DFT results

When Ba2CuGa4Ge3 [P-4m2] is calculated with DFT-r2SCAN, the Drude plasma energy ħΩ_p is 3.41 eV, the Fermi-surface rms average of vF is 5.34 ×10⁵ m/s, the ρ0 × λ is 27.9 ×10⁻¹⁶ Ω m², the lowest plasma frequency ωp is 1.32 eV, the maximum Drude plasma frequency is 4.07 eV and the resistivity–mean free path product along the best axis is 20.6 ×10⁻¹⁶ Ω m².
When Cr3MnAs4 [P2/m] is calculated with DFT-r2SCAN, the Drude plasma energy ħΩ_p is 3.13 eV, the Fermi-surface rms average of vF is 5.17 ×10⁵ m/s, the ρ0 × λ is 27.7 ×10⁻¹⁶ Ω m², the lowest plasma frequency ωp is 2.90 eV, the maximum Drude plasma frequency is 3.47 eV and the resistivity–mean free path product along the best axis is 23.5 ×10⁻¹⁶ Ω m².
When V2MnGa [Immm] is calculated with DFT-r2SCAN, the Drude plasma energy ħΩ_p is 3.31 eV, the Fermi-surface rms average of vF is 2.51 ×10⁵ m/s, the ρ0 × λ is 12.2 ×10⁻¹⁶ Ω m², the lowest plasma frequency ωp is 2.39 eV, the maximum Drude plasma frequency is 4.09 eV and the resistivity–mean free path product along the best axis is 8.24 ×10⁻¹⁶ Ω m².
When BaEuPBr [R3m] is calculated with r2SCAN+rVV10, the Drude plasma energy ħΩ_p is 0.72 eV, the Fermi-surface rms average of vF is 1.43 ×10⁵ m/s, the ρ0 × λ is 225 ×10⁻¹⁶ Ω m², the lowest plasma frequency ωp is 0.65 eV, the maximum Drude plasma frequency is 0.74 eV and the resistivity–mean free path product along the best axis is 197 ×10⁻¹⁶ Ω m².
When Fe4Ni15Sn [P4/mmm] is calculated with DFT-r2SCAN, the Drude plasma energy ħΩ_p is 4.67 eV, the Fermi-surface rms average of vF is 4.16 ×10⁵ m/s, the ρ0 × λ is 13.3 ×10⁻¹⁶ Ω m², the lowest plasma frequency ωp is 3.96 eV, the maximum Drude plasma frequency is 4.98 eV and the resistivity–mean free path product along the best axis is 11.4 ×10⁻¹⁶ Ω m².
When ScZr2Ni9 [R-3m] is calculated with DFT-r2SCAN, the Drude plasma energy ħΩ_p is 2.64 eV, the Fermi-surface rms average of vF is 1.93 ×10⁵ m/s, the ρ0 × λ is 15.9 ×10⁻¹⁶ Ω m², the lowest plasma frequency ωp is 2.39 eV, the maximum Drude plasma frequency is 2.75 eV and the resistivity–mean free path product along the best axis is 14.9 ×10⁻¹⁶ Ω m².
When Pd2AgAu3 [P4/mmm] is calculated with DFT-r2SCAN, the Drude plasma energy ħΩ_p is 6.62 eV, the Fermi-surface rms average of vF is 8.37 ×10⁵ m/s, the ρ0 × λ is 10.3 ×10⁻¹⁶ Ω m², the lowest plasma frequency ωp is 5.97 eV, the maximum Drude plasma frequency is 6.93 eV and the resistivity–mean free path product along the best axis is 8.86 ×10⁻¹⁶ Ω m².
We ran DFT-r2SCAN on BaIn4F12 [Im-3m] and found that its Drude plasma energy ħΩ_p is 2.34 eV, its Fermi-surface rms average of vF is 5.90 ×10⁵ m/s and its ρ0 × λ is 55.1 ×10⁻¹⁶ Ω m².
When K3Ag2Cl7 [I4/mmm] is calculated with r2SCAN+rVV10, the Drude plasma energy ħΩ_p is 2.54 eV, the Fermi-surface rms average of vF is 6.18 ×10⁵ m/s, the ρ0 × λ is 47.7 ×10⁻¹⁶ Ω m², the lowest plasma frequency ωp is 0.24 eV, the maximum Drude plasma frequency is 3.10 eV and the resistivity–mean free path product along the best axis is 31.9 ×10⁻¹⁶ Ω m².
When Au7Zn2Al [P3m1] is calculated with DFT-r2SCAN, the Drude plasma energy ħΩ_p is 7.42 eV, the Fermi-surface rms average of vF is 11.0 ×10⁵ m/s, the ρ0 × λ is 10.2 ×10⁻¹⁶ Ω m², the lowest plasma frequency ωp is 6.67 eV, the maximum Drude plasma frequency is 7.77 eV and the resistivity–mean free path product along the best axis is 9.53 ×10⁻¹⁶ Ω m².
We ran DFT-r2SCAN on W3Al [Cmcm] and found that its Drude plasma energy ħΩ_p is 3.24 eV, its Fermi-surface rms average of vF is 4.92 ×10⁵ m/s, its ρ0 × λ is 24.3 ×10⁻¹⁶ Ω m², its lowest plasma frequency ωp is 2.45 eV, its maximum Drude plasma frequency is 3.76 eV and its resistivity–mean free path product along the best axis is 17.2 ×10⁻¹⁶ Ω m².
When Au8In2Al3 [Cmmm] is calculated with DFT-r2SCAN, the Drude plasma energy ħΩ_p is 6.23 eV, the Fermi-surface rms average of vF is 9.88 ×10⁵ m/s, the ρ0 × λ is 13.4 ×10⁻¹⁶ Ω m², the lowest plasma frequency ωp is 5.74 eV, the maximum Drude plasma frequency is 6.84 eV and the resistivity–mean free path product along the best axis is 11.3 ×10⁻¹⁶ Ω m².
We ran DFT-r2SCAN on La2Ni4SnGe3 [P-4m2] and found that its Drude plasma energy ħΩ_p is 4.31 eV, its Fermi-surface rms average of vF is 4.34 ×10⁵ m/s, its ρ0 × λ is 12.2 ×10⁻¹⁶ Ω m², its lowest plasma frequency ωp is 3.43 eV, its maximum Drude plasma frequency is 4.68 eV and its resistivity–mean free path product along the best axis is 10.2 ×10⁻¹⁶ Ω m².
When BaNi2In2 [C2/m] is calculated with DFT-r2SCAN, the Drude plasma energy ħΩ_p is 3.95 eV, the Fermi-surface rms average of vF is 4.69 ×10⁵ m/s, the ρ0 × λ is 15.8 ×10⁻¹⁶ Ω m², the lowest plasma frequency ωp is 3.22 eV, the maximum Drude plasma frequency is 4.55 eV and the resistivity–mean free path product along the best axis is 11.3 ×10⁻¹⁶ Ω m².
We ran DFT-r2SCAN on Sc2MgGeC [P4/mmm] and found that its Drude plasma energy ħΩ_p is 1.94 eV, its Fermi-surface rms average of vF is 5.56 ×10⁵ m/s, its ρ0 × λ is 74.4 ×10⁻¹⁶ Ω m², its lowest plasma frequency ωp is 1.81 eV, its maximum Drude plasma frequency is 2.19 eV and its resistivity–mean free path product along the best axis is 59.0 ×10⁻¹⁶ Ω m².
When LaMg8Sb6 [R-3] is calculated with r2SCAN+rVV10, the Drude plasma energy ħΩ_p is 2.39 eV, the Fermi-surface rms average of vF is 5.86 ×10⁵ m/s, the ρ0 × λ is 52.0 ×10⁻¹⁶ Ω m², the lowest plasma frequency ωp is 0.67 eV, the maximum Drude plasma frequency is 2.89 eV and the resistivity–mean free path product along the best axis is 35.7 ×10⁻¹⁶ Ω m².
When GdNi4P2 [P42/mnm] is calculated with DFT-r2SCAN, the Drude plasma energy ħΩ_p is 2.63 eV, the Fermi-surface rms average of vF is 2.16 ×10⁵ m/s, the ρ0 × λ is 16.9 ×10⁻¹⁶ Ω m², the lowest plasma frequency ωp is 2.41 eV, the maximum Drude plasma frequency is 3.04 eV and the resistivity–mean free path product along the best axis is 13.6 ×10⁻¹⁶ Ω m².
We ran DFT-r2SCAN on LaMg2Cu2Sn2 [R-3m] and found that its Drude plasma energy ħΩ_p is 3.67 eV, its Fermi-surface rms average of vF is 6.99 ×10⁵ m/s, its ρ0 × λ is 26.0 ×10⁻¹⁶ Ω m², its lowest plasma frequency ωp is 3.23 eV, its maximum Drude plasma frequency is 3.87 eV and its resistivity–mean free path product along the best axis is 23.5 ×10⁻¹⁶ Ω m².
When ZrPdGa2 [Pnma] is calculated with DFT-r2SCAN, the Drude plasma energy ħΩ_p is 1.42 eV, the Fermi-surface rms average of vF is 3.18 ×10⁵ m/s, the ρ0 × λ is 83.5 ×10⁻¹⁶ Ω m², the lowest plasma frequency ωp is 1.19 eV, the maximum Drude plasma frequency is 1.73 eV and the resistivity–mean free path product along the best axis is 59.6 ×10⁻¹⁶ Ω m².
We ran DFT-r2SCAN on plutonium selenide [R-3m] and found that its Drude plasma energy ħΩ_p is 0.97 eV, its Fermi-surface rms average of vF is 1.19 ×10⁵ m/s, its ρ0 × λ is 71.8 ×10⁻¹⁶ Ω m², its lowest plasma frequency ωp is 0.55 eV, its maximum Drude plasma frequency is 1.12 eV and its resistivity–mean free path product along the best axis is 56.0 ×10⁻¹⁶ Ω m².
We ran DFT-r2SCAN on La8ZnIn3 [Cmc21] and found that its Drude plasma energy ħΩ_p is 1.25 eV, its Fermi-surface rms average of vF is 1.29 ×10⁵ m/s, its ρ0 × λ is 44.2 ×10⁻¹⁶ Ω m², its lowest plasma frequency ωp is 1.09 eV, its maximum Drude plasma frequency is 1.43 eV and its resistivity–mean free path product along the best axis is 33.9 ×10⁻¹⁶ Ω m².
We ran DFT-r2SCAN on Y2CoGa3 [Cm] and found that its Drude plasma energy ħΩ_p is 2.02 eV, its Fermi-surface rms average of vF is 2.66 ×10⁵ m/s, its ρ0 × λ is 34.6 ×10⁻¹⁶ Ω m², its lowest plasma frequency ωp is 1.72 eV, its maximum Drude plasma frequency is 2.22 eV and its resistivity–mean free path product along the best axis is 28.2 ×10⁻¹⁶ Ω m².
We ran r2SCAN+rVV10 on Hf2AsTe2 [R-3m] and found that its Drude plasma energy ħΩ_p is 3.82 eV, its Fermi-surface rms average of vF is 7.11 ×10⁵ m/s, its ρ0 × λ is 24.3 ×10⁻¹⁶ Ω m², its lowest plasma frequency ωp is 1.68 eV, its maximum Drude plasma frequency is 4.53 eV and its resistivity–mean free path product along the best axis is 17.3 ×10⁻¹⁶ Ω m².
We ran DFT-r2SCAN on Pd4Pt2Ag [R-3m] and found that its Drude plasma energy ħΩ_p is 6.30 eV, its Fermi-surface rms average of vF is 4.11 ×10⁵ m/s, its ρ0 × λ is 6.87 ×10⁻¹⁶ Ω m², its lowest plasma frequency ωp is 5.00 eV, its maximum Drude plasma frequency is 6.85 eV and its resistivity–mean free path product along the best axis is 5.49 ×10⁻¹⁶ Ω m².